Calculations on the P_O defect in cubic CdO [Fm-3m] (site fraction 1/16) with r²SCAN (remark: doubtful: the moment doesn't fit the electron count, so bands are partly filled on this k-mesh) yield a net spin moment of the cell of 0.819 μB and a largest spin moment on one atom of 0.151 μB.
With PET-OMat-S (machine-learned potential), we obtain for trigonal In3Ga2AlN6 [P3m1] a formation energy of -0.3 eV/atom.
With GGA-PBEsol, we obtain for orthorhombic Pb2Si2GeC3 [Fmm2] (remark: doubtful: the cell and its end members may not have kept one structure) an energy of mixing from PbSiGe2 and PbSiC2 in the P-4m2 structure of 147.7 meV/atom.
With GGA-PBEsol, we obtain for the (100) surface of Ga2AlAs2Sb [Pmn21] (4.1 Å film) a theoretical smallest direct gap of 1.543 eV.
Calculations on rhombohedral InAlO3 [R32] with GGA-PBE yield a density of 5.784 g/cm³, a mean distance to the nearest neighbour of 1.991 Å, a lattice constant a of 5.238 Å, a lattice constant c of 13.76 Å and a mean distance from Al to its 6 nearest neighbours of 1.972 Å.
With LDA, we obtain for a neutral I interstitial in CsCl-type TlI [Pm-3m] (32-atom cell) (remark: doubtful) a net spin moment of the cell of 0.407 μB and a largest spin moment on one atom of 0.129 μB.
Calculations on tetragonal Ti2Sb [I4/mmm] with PET-OMat-S (machine-learned potential) yield a formation energy of -0.5 eV/atom.
With HSE, we obtain for a (11-20) surface slab of Bi (ca. 9 Å thick, outermost bismuth exchanged for indium) a theoretical band gap of 0.0 eV.
Calculations on the (010) surface of Pd2GeSi [Pmc21] (6.3 Å film) with GGA-PBE yield a work function of 4.3 eV.
With HSEsol, we obtain for a 4H-ZnS(10-10) slab [P63mc] (13.3 Å thick) an ionization potential of 6.5 eV. Measurements on ZnS (phase not stated) find an ionisation energy of 7.5 eV (photothreshold).
Calculations on an α-quartz GeO2(0001) slab [P3121] (9.5 Å thick) with GGA-PBEsol yield a mean distance to the nearest neighbour of 1.743 Å, a distance between the film's outermost nuclei of 7.102 Å and a shortest distance between two atoms of 1.735 Å.
Calculations on a two-dimensional (2D) nanosheet of Ga4Se3S with SCAN (remark: doubtful) yield an electron affinity of 3.7 eV.
Calculations on a trigonal PdNi2(11-20) slab [P-3m1] (6.6 Å thick) with r²SCAN yield a magnetic moment of 0.7 μB/atom.
Calculations on an orthorhombic ZrGeTe4(110) slab [Cmc21] (11.5 Å thick) with GGA-PBE yield an ionization potential of 4.7 eV.
Calculations on a neutral Na vacancy in hexagonal Na3Bi [P63/mmc] (24-atom cell) with r²SCAN (remark: doubtful: the moment doesn't fit the electron count, so bands are partly filled on this k-mesh) yield a net spin moment of the cell of 0.840 μB and a largest spin moment on one atom of 0.101 μB.
With LDA, we obtain for the neutral Ge_i defect in trigonal PbGe7 [P3m1] (Ge-rich limit, 32-atom supercell) (remark: doubtful: it includes the strain energy of another functional's geometry) a formation energy of 0.7 eV.
With GGA-PBE, we obtain for a cubic PtPdSi(110) slab [F-43m] (4.1 Å thick) a density of states within about 0.2 eV of the Fermi level of 0.427 states/eV per atom.
Calculations on a sheet of Bi2Te3 [R-3m] (2 layers) with PBE0@PBE yield a theoretical smallest direct gap of 1.346 eV. Experiment gives bulk Bi2Te3 (R-3m) a smallest direct gap of 0.18 eV.
Calculations on tetragonal Cs2SnICl5 [I4mm] with GGA-PBE yield an electron effective mass of 0.57 m_e.
Calculations on GaAlPSb [R3m] with PET-OMat-S (machine-learned potential) yield a formation energy of -0.2 eV/atom.
Calculations on Si-site vanadium in monoclinic Li2Si2O5 [P2] (site fraction 1/8) with r²SCAN yield a net spin moment of the cell of 1 μB and a largest spin moment on one atom of 0.953 μB.
Calculations on monoclinic IrPtSi2 [P21/m] with GGA-PBEsol yield a lattice constant a of 5.417 Å, a lattice constant b of 3.544 Å, a lattice constant c of 6.028 Å, a density of 12.73 g/cm³, a mean distance to the nearest neighbour of 2.405 Å and a β of the conventional cell of 90.60 °.
With rev-vdW-DF2, we obtain for the neutral V_Se defect (site 3 of 3) in trigonal WMo3Se3Te5 [P3m1] (36-atom simulation cell) a theoretical gap between filled and empty levels of 0.000 eV.
With rev-vdW-DF2, we obtain for the Ni_Fe defect in hexagonal FeNbSe4 [P-6m2] (site fraction 1/4) a density of states within about 0.4 eV of the Fermi level of 0.703 states/eV per atom, a spin polarisation near the Fermi level of -15.77 %, a net spin moment of the cell of 4.572 μB and a largest spin moment on one atom of 1.571 μB.